formula	space group	system	method	remark	result
cubic In$_{2}$O$_{3}$	-	$\mathrm{Ni_{i}}$, charge +2, 2 unpaired electrons, no free-carrier scattering, 1e20 defects/cm³, 300 K, relaxation-time approximation	HSE06 (partly with r2SCAN force constants) + T-matrix and Boltzmann transport	the same calculation in r2SCAN missed its lab check on dopants that give free carriers; the defect's scattering is probably a little low; leaves out scattering by the defect's spin or reorientation	50% accumulation frequency of the lattice thermal conductivity 1.3 THz; phonon mean free path at 50% cumulative thermal conductivity 140 nm
amorphous In-Ga-Zn-O (In:Ga:Zn = 3:1:2)	-	In atom (bonded to 6 O; to 5 O without the defect; 3.75 Å from the defect) at an O vacancy (charge 0; the missing O was bonded to 4 In; nearest metals In at 2.0 Å, In at 2.1 Å, In at 2.2 Å, In at 2.6 Å and Ga at 3.5 Å)	r2SCAN	such values missed their lab check, which had only other elements; a learned potential made the glass; includes a lasting rearrangement of the glass	indium-115 quadrupolar coupling C_Q -203 MHz; electric field gradient asymmetry parameter 0.48
HfN	Fm-3m	randomly placed F atoms on N sites, 12.0 per 100 lattice sites, or 24% of the N sites, atoms at rest, averaged over directions	LDA + Kubo-Greenwood on PBEsol geometries	the lattice partly rebuilt itself on relaxing; a cell changed shape, which a film might not allow	ρ$_{0}$ 157 μΩ-cm; residual electrical resistivity normalized by defect concentration 13 μΩ cm per % of sites
(101)-oriented alpha-cristobalite SiO$_{2}$ with 4.9 Q3 Si-OH surface sites per nm²	-	band of the C-C stretch of CH bonded to two C and Ru (mixed with the skeletal bend at CH bonded to two C and Ru; bend of CH bonded to two C and Ru; the lower in wavenumber of 2 such; one mode per cell) at the reacting site after the step Ru(chd)(CO)3 → Ru(chd)(CO)2* + CO (chd = 1,3-cyclohexadiene), 1.6 nm² cell	r2SCAN+rVV10	the product may have lower forms	average bond length for the stretching mode 1.429 Å; Cartesian spring constant between the bonded atoms along the internuclear axis 28.4 eV/Å²; contrib. of named motion to band 28 %
amorphous indium-zinc oxide (1:5 In:Zn)	-	O atom (bonded to 2 In and 2 Zn; 3.65 Å from the defect) at an O vacancy holding two H (charge +2; as one H on metal and a hydroxyl; the missing O was bonded to 4 Zn; nearest metals Zn at 1.9 Å, Zn at 2.0 Å, Zn at 2.2 Å, Zn at 2.4 Å and Zn at 2.7 Å)	LAK on r2SCAN geometries	such values missed their lab check; a learned potential made the glass	C_Q(¹⁷O) 1.69 MHz
monoclinic (P21/c) ZrO2 with Y on 3.12% of the cation sites, Gd on 3.12% of the cation sites and compensating vacancies on 1.56% of the O sites	-	stress-free, one quasi-random Zr30YGdO63 cell	LDA	not checked against measurements	shortest lattice parameter of the pseudocubic cell 5.124 Å; pseudocubic lattice parameter b$_{pc}$, with a$_{pc}$ ≤ b$_{pc}$ ≤ c$_{pc}$ 5.184 Å; maximum pseudocubic lattice parameter 5.270 Å
anatase TiO2	I41/amd	vanadium (V, which isn't a vacancy) on Ti's site, charge +2, spin 1/2, about C1 symmetry, nucleus: Ti with 6 O at 1.84 to 2.07 Å, 2.07 Å from the atom with the most spin	r2SCAN on HSE06 geometries	not checked against measurements; a lower, rearranged state exists	⁴⁷Ti quadrupolar coupling constant 20.4 MHz
gas-phase ligand exchange NiH(tmeda)Cl + BH3 → NiH2(tmeda) + BH2Cl	-	tmeda: tetramethylethylenediamine	PBE0-D3(BJ)//ωB97X-D3(BJ)	not checked against measurements; a ground state's spin is unsure	H(products) − H(reactants) at 298 K 50.0 kJ mol⁻¹
first intermediate in the aqueous cleavage of the Si-N bond of Si(NHSiH3)2(NH2)-NHSiH3 (a cluster model of silicon nitride) by two HF	-	3 further explicit waters, etchant at 1 mol/L, its parts already together, associative path; at this point: adduct	B3LYP-D4/C-PCM	-	Si–N distance to the leaving group 1.762 Å; new Si–F bond length 1.747 Å; angle θ between the newly formed bond and the bond to the leaving group (LG) 89 degrees
Ni(CO)$_{4}$* → Ni(CO)$_{3}$* + CO* on the (111) face of NiSi, Ni/Si-terminated, with 3.5 CH$_{3}$ nm⁻² preadsorbed	-	1.16 nm² cell	r2SCAN+rVV10//rev-vdW-DF2	the same calculation in rev-vdW-DF2 missed its lab check on clean surfaces' barriers; the layer rearranges into a higher form than its reference, and a lower one may exist; it binds differently on the clean surface; the clean surface's value is doubtful	transition-state energy relative to that on the clean surface, both referenced to the gas phase 1.20 eV
O6 Pb2 Ti1 Zr1	R3m, No. 160	$\mathrm{Mn_{Ti}}$, in the growth that favours it most, with chemical potentials relative to the elements of -2.02 eV for Mn and -5.74 eV for Ti	r2SCAN with HSE06 band edges	a lower state may be missing; not checked against measurements	formation energy E$_{f}$ of the defect with charge +3 for a Fermi level at the top of the valence band 0.35 eV
the aqueous cleavage of the Si-O bond of Si(CH3)(OH)2-OSi(OH)3 (a cluster model of a low-k organosilicate) by HF with HCl	-	3 further explicit waters, etchant at 1 mol/L, its parts already together, an alternative to the lowest path found, associative path	PBE0-D3(BJ)/SMD//B3LYP-D4	this method missed its lab check	ΔG‡(25 °C, largest rise from reactants or any earlier minimum) 54.7 kJ mol⁻¹
cluster of 4 Zn atoms on Mo(110) precovered with 0.5 ML of O at threefold sites in a (2×1) pattern	-	lowest form found, unreacted with the surface	PBEsol	the same calculation in r2SCAN+rVV10 missed its lab check; a larger cell may hold a lower, longer shape; rests on an intact structure that is metastable against reacting with the surface; the flat form isn't level	E$_{b}$/n relative to isolated adatoms (positive = attractive) 0.15 eV; E$_{detach}$ (one atom to an isolated adatom) -0.13 eV; per-atom energy with the bulk metal as zero 0.39 eV; mean adsorption energy per atom relative to free atoms (positive = exothermic) 1.19 eV; fragmentation energy into adsorbed clusters of 2 and 2 atoms -0.12 eV
C$_{2}$H$_{2}$ adsorbed on η2-CuAl(001) terminated by Al and Cu (axes b < c < a)	-	-	rev-vdW-DF2	this method missed its lab check	E$_{ad}$ (negative = bound) -2.06 eV; formation energy referenced to gas-phase CH$_{4}$ and H$_{2}$ 2.45 eV
amorphous In-Ga-Zn-O (In:Ga:Zn = 2:1:2)	-	Zn atom (bonded to 4 O; 3.88 Å from the defect) at interstitial H (charge -1; as a hydroxyl; nearest metals In at 2.6 Å, Zn at 2.6 Å, Zn at 2.6 Å, In at 2.7 Å and In at 2.8 Å)	r2SCAN	not checked against measurements; a learned potential made the glass; it may ionize in a larger cell; metals trap two of the electrons, and in HSE06 such forms are almost never as stable as charge +1; without the cell's charged background, about 0.2 eV higher per unit of positive charge; with the core hole its sign may differ	Zn 1s XPS binding energy shift (initial-state approximation) referenced to the mean of all Zn sites in the defect-free film -0.05 eV; Zn 1s binding energy shift in the initial-state approximation, relative to the same atom without the defect -0.09 eV
CoH(PF3)4 adsorbed on Co/Si-terminated CoSi(100) precovered with 20.5 Co per nm²	-	1.56 nm² cell	rev-vdW-DF2	it may split as it lands	shortest Co(adsorbate)–Co(surface) bond length 2.72 Å; shortest adsorbate-to-substrate P–Co bond distance 2.39 Å; shortest adsorbate-to-substrate F–Co bond distance 2.15 Å; shortest adsorbate-to-substrate H–Co bond distance 1.64 Å; maximum Co–P bond distance in the adsorbate 2.16 Å; maximum F–P bond distance in the adsorbate 1.67 Å